Simulation summary

- gaseous TeCl(NMe2), name: chloro(dimethylamido)tellurium: binary-encounter-Bethe (BEB) theory on Hartree-Fock orbitals with an ωB97M-V threshold (remark: this method missed its lab check) σ_max (total electron-impact ionization) 15.5 Å²
- indium zinc oxide (amorphous, 1 In per 2 Zn), O atom (bonded to 2 In and 2 Zn; 3.28 Å from the defect) at an O vacancy holding one H (charge -1; as H on metal; the missing O was bonded to 2 In and 2 Zn; nearest metals In at 1.9 Å, Zn at 2.1 Å, Zn at 2.1 Å, In at 2.2 Å and Zn at 3.5 Å): r2SCAN meta-GGA (remark: not checked against measurements; a learned potential made the glass; it may ionize in a larger cell; metals trap two of the electrons, and in HSE06 such forms are almost never as stable as charge +1; without the cell's charged background, about 0.2 eV higher per unit of positive charge; with the core hole its sign may differ) initial-state O 1s core-level shift (CLS) from the mean O binding energy in the defect-free film -0.28 eV, change in the atom's initial-state O 1s binding energy on introducing the defect -0.01 eV